Calculations on VW3 in Fm-3m with PET-OMat-S (machine-learned potential) yield an energy of mixing from V and W in the Im-3m structure of -82.30 meV/atom.